LAK on r²SCAN geometries gives an O atom (neighbours Ga at 1.82 Å (which has 4 O), Ga at 1.93 Å (5 O), In at 2.09 Å (6 O); 2.7 Å from the defect) at an O vacancy holding one H (charge -1; as H on metal; the missing O was bonded to 1 In and 2 Ga; nearest metals Ga at 1.7 Å, Ga at 1.9 Å, In at 1.9 Å, In at 3.2 Å and In at 3.3 Å) in a-InGaO (In:Ga = 2:1) (remark: such values missed their lab check; a learned potential made the glass; it may ionize in a larger cell; metals trap two of the electrons, and in HSE06 such forms are almost never as stable as charge +1) a C_Q(¹⁷O) of 5.10 MHz and a quadrupolar asymmetry parameter ηQ of 0.18.
r2SCAN predicts that Y at the Ti position in anatase TiO₂ (space group I4₁/amd, #141) (remark: the spin is unsure) has a number of unpaired electrons in the +2 charge state of 1, a number of unpaired electrons in the +1 charge state of 0.0, a number of unpaired electrons in the -1 charge state of 0.0 and a m_loc(Y), q = +2, PAW-sphere projection of 0.00 μ_B.
LC-ωPBE-D3(BJ)/SMD//B3LYP-D4 gives Si-N bond breaking by HF(aq) plus H₃O⁺(aq) in SiCN modeled as a SiF₃-N(CH₃)SiH₃ cluster (3 further explicit waters, etchant at 1 mol/L, its parts already together, an alternative to the lowest path found, associative path) (remark: this method missed its lab check; rough, as a constrained structure stands in for a saddle; ωB97M-V's Si-N barriers are far below those from measured etch rates) a largest free energy barrier at 25 °C measured from the reactants or any preceding minimum of 55.7 kJ mol⁻¹.
LAK with a full core hole on r²SCAN geometries predicts that an O atom (neighbours Ga at 1.90 Å (which has 4 O), Zn at 1.99 Å (4 O), Zn at 2.15 Å (5 O), Zn at 2.21 Å (4 O); 2.55 Å from the defect) at an O vacancy (charge 0; the missing O was bonded to 2 Ga and 1 Zn; nearest metals Zn at 1.5 Å, Ga at 1.6 Å, Ga at 2.5 Å, Zn at 3.0 Å and Ga at 3.3 Å) in a-GaZnO (Ga:Zn = 1:1) (remark: such values missed their lab check; a learned potential made the glass) has an O K-edge XAS onset shift vs. the same atom in the defect-free structure of -0.11 eV and a shift in the center of gravity of the O K-edge absorption relative to the same atom without the defect of -0.46 eV.
RPBE gives interfacial Nb in the Cu(111)/Ti-TiN(111) coincidence interface (Ti-terminated TiN) (one solute atom per 0.66 nm², matched at 4:3 surface cells, rotated by 30°, TiN strained by -2.4% and -2.4%) (remark: the same calculation in r2SCAN missed its lab check; an idealized interface, with no sites tried inside the TiN; the conductor would break within itself first) a ΔW_sep per solute atom (Rice-Wang), solute on the TiN fracture surface, negative for embrittlement of 1.00 eV.
r2SCAN predicts that an In atom dissolved interstitially in amorphous Ta₃N₅ (charge +3, Fermi level at mid-gap, mean over cells' lowest sites) (remark: not checked against measurements; a learned potential made the glass) has an E_sol (ref. bulk In) of -1.39 eV and a solution energy relative to a free In atom of -3.79 eV.
HSE06 gives F at the P position in cubic ordered Ga₀.₇₅Al₀.₂₅P (space group P-43m, #215) (an ordered alloy) a highest stable charge state of 2 e.
HSE06 predicts that a Ga vacancy paired with Zr at the Ga position in beta-Ga₂O₃ (space group C2/m, #12) (on the Ga site with 4 O neighbours at a mean 1.84 Å and the Ga site with 4 O neighbours at a mean 1.84 Å, net spin 2 μB at charge +2 and 1 μB at charge +1) (remark: the same atoms are lower as another defect; one charge is never the lowest (negative U); the pair isn't bound at some charges) has a ΔQ in the one-dimensional configuration coordinate diagram (+2/+1) of 6.90 amu^½ Å and a max. atomic displacement, +2/+1 of 0.68 Å.
r²SCAN-D4//ωB97X-D3(BJ) predicts that gaseous Cu(NH2)2I (remark: spin-contaminated) has a singlet–triplet gap (ET − ES) of 18.8 kJ mol⁻¹.
r²SCAN on r²SCAN+rVV10 geometries predicts that the reaction Si-Si + H2 → Si-H + H-Si of one molecule with one Si-Si bond in x = 1.5 composition of a-SiOₓ modeled by Si₄₄O₆₆ (at the bond with the lowest transition state found) (remark: barely checked against measurements; the glass is a bond-switching model; probably about 0.2 eV too low, to judge by coupled cluster on molecules) has a barrier to reaction from the molecule's energetically most favourable state beside the bond of 1.43 eV.
HSE06 on r²SCAN geometries gives an O atom (bonded to 2 In and 1 Ga at 1.91 to 2.41 Å) in amorphous 2:1:3 indium-gallium-zinc oxide (defect-free, quenched sample 5) (remark: such values missed their lab check; a learned potential made the glass) a C_Q(¹⁷O) of 6.04 MHz.
rev-vdW-DF2 on r²SCAN+rVV10 geometries predicts that the reaction Si-CH3 + CH3OH → Si-OCH3 + CH4 of one molecule with one Si-CH3 bond in porous OSG (SiCOH) network of composition Si₂₇C₁₈O₄₅H₅₄ with three Si atoms for every two methyl groups (at one 1.85 Å bond picked for a low product, with the attacked Si bonded to 3 O and 1 C, and the leaving C to 3 H and 1 Si at angles of 111°, 111° and 112° to the bond) (remark: not checked against measurements; the glass is a bond-switching model) has an energy of the molecular precursor state relative to the gas-phase molecule plus the empty glass of -0.40 eV.
dielectric-dependent range-separated hybrid r²SCAN gives Al on Mo's site beside a vacancy of S in free-standing monolayer 2H-MoS2 (remark: such values missed their lab check) a transition level ε(+/0) measured from the VBM of 0.52 eV, a transition level ε(+/0) measured down from the CBM of 2.23 eV, a (+1/0) charge transition level relative to the vacuum level of -6.14 eV, a transition level ε(0/−) measured from the VBM of 1.46 eV, a transition level ε(0/−) measured down from the CBM of 1.30 eV and a (0/-1) charge transition level relative to the vacuum level of -5.20 eV.
HSE06+D3(BJ)//r²SCAN+rVV10 gives a 6-atom Mn cluster on hydroxylated monoclinic HfO2(-111), with 2.3 terminal OH and 2.3 bridging OH per nm² (lowest form found, unreacted with the surface) (remark: the same calculation in r2SCAN+rVV10 missed its lab check; rests on an intact structure that is metastable against reacting with the surface) a binding energy per atom relative to isolated adatoms (positive = bound) of 0.64 eV, a per-atom atomization energy of the supported cluster, to free atoms and the bare surface of 1.63 eV and an energy to split into supported clusters of 4 and 2 atoms of 0.53 eV.
HSE06 gives Zn at the Cu position in cubic Cu₂O (space group Pn-3m, #224) (net spin 0 μB at charge +1 and 1 μB at charge 0) (remark: other motions may carry the capture; such barriers missed their lab check, and real ones can be far lower) a nonradiative electron capture barrier in the Marcus approximation, charge state +1 before capture of 0.11 eV.
r²SCAN+rVV10 predicts that initially bare Ge(100), with buckled dimers (p(2×2)), after adsorbing 12.5 N per nm² (1.28 nm² cell) (remark: a rebuilt layer, which a real surface needn't reach; from a provisional projection) has an avg. ICOHP (Ge–Ge back bonds, intact), before modification, surface Ge binding 2 added N of -5.02 eV and an avg. ICOHP (Ge–Ge back bonds, intact), after modification, surface Ge bound to 2 added N of -5.04 eV.